First-principles data

With r2SCAN on HSE06 geometries, we obtain for O at the N position next to Mg at the B position in hexagonal boron nitride (at the measured lattice, charge +1, spin 1/2, about Cs symmetry, nucleus: B with 3 N at 1.43 to 1.47 Å, 1.43 Å from the atom with the most spin, mean of 2 alike) (remark: in a test radical the isotropic part was over 25% off the all-electron value) an isotropic ¹¹B hyperfine coupling a of -4.92 MHz and an axial ¹¹B hyperfine coupling b (A∥ = a + 2b) of 4.34 MHz.